Computed values

## amorphous La2Si2O7, reaction La-O + H2O → La-OH + H-O of one molecule with one La-O bond, at one 2.43 Å bond picked as typical, with the attacked La bonded to 8 O, and the leaving O to 1 Si and 2 La at angles of 108° and 157° to the bond, in the product
r2SCAN+rVV10 results
remark: a learned potential made the glass; other bonds change too
Bader charge of the attacked La: 2.22 e
Bader charge of the leaving O: -1.50 e
Bader charge of the molecule's O: -1.32 e
Bader charge of the transferred H: 0.67 e

## glassy LaAlO3, reaction La-O + NH3 → La-NH2 + H-O of one molecule with one La-O bond, at one 2.33 Å bond picked as typical, with the attacked La bonded to 7 O, and the leaving O to 1 Al and 2 La at angles of 98° and 131° to the bond, at the transition state
r2SCAN+rVV10 results
remark: a learned potential made the glass; other bonds change too
Bader charge of the attacked La: 2.14 e
Bader charge of the leaving O: -1.48 e
Bader charge of the molecule's N: -1.51 e
Bader charge of the transferred H: 0.55 e

## glassy La2O3, reaction La-O + HF → La-F + H-O of one molecule with one La-O bond, at one 2.36 Å bond picked for a low transition state, with the attacked La bonded to 6 O, and the leaving O to 3 La at angles of 106° and 106° to the bond, before the molecule comes
r2SCAN+rVV10 results
remark: a learned potential made the glass
Bader charge of the attacked La: 2.07 e
Bader charge of the leaving O: -1.36 e